Computed values

Zr$_2$HF in P$\bar{4}$m2 by GGA-PBEsol (remark: doubtful: the cell and its end members may not have kept one structure) => formation energy referenced to the P42/mmc phases of ZrH and ZrF -49.35 meV/atom